## adlayer of P(CH$_3$)$_3$ on Al/Cu-terminated η2-CuAl(001) (axes b < c < a), 1.23 nm² cell
RPBE//rev-vdW-DF2 results
remark: not checked against measurements
average E$_{ads}$ at 0.8 adsorbates/nm², negative for exothermic adsorption: -0.62 eV
average E$_{ads}$ at 1.6 adsorbates/nm², negative for exothermic adsorption: -0.49 eV
average E$_{ads}$ at 2.4 adsorbates/nm², negative for exothermic adsorption: -0.31 eV
average E$_{ads}$ at 3.2 adsorbates/nm², negative for exothermic adsorption: 0.04 eV

## adlayer of chd on Al/Ru-terminated RuAl(110), 1.77 nm² cell, chd: 1,3-cyclohexadiene
RPBE//rev-vdW-DF2 results
remark: not checked against measurements; lies above a mixture of thinner and denser layers in rev-vdW-DF2
average E$_{ads}$ at 2.8 adsorbates/nm², negative for exothermic adsorption: -0.01 eV

## C$_2$H$_4$(ads) on Rh(100), 1.16 nm² cell
rev-vdW-DF2 results
remark: at best metastable in rev-vdW-DF2; a forced packing, past saturation
average E$_{ads}$ at 7.7 adsorbates/nm², negative for exothermic adsorption: -0.44 eV

## NH$_3$(ads) on Ir(100), 1.19 nm² cell
r2SCAN+rVV10//rev-vdW-DF2 results
average E$_{ads}$ at 0.8 adsorbates/nm², negative for exothermic adsorption: -1.55 eV
average E$_{ads}$ at 3.4 adsorbates/nm², negative for exothermic adsorption: -1.32 eV
average E$_{ads}$ at 5.0 adsorbates/nm², negative for exothermic adsorption: -1.09 eV
average E$_{ads}$ at 6.7 adsorbates/nm², negative for exothermic adsorption: -0.88 eV